First-principles data

Zr3S2 in P-62m by DFT-r2SCAN → atomic volume 20.0 A^3/atom